Crystal	Symmetry	System	Functional	Average volume per atom [Å3/atom]
Ba3WN3	P63/m, No. 176	spin-paired calculation	r²SCAN	25
Nb4CoSi	P4/mcc	-	r²SCAN	16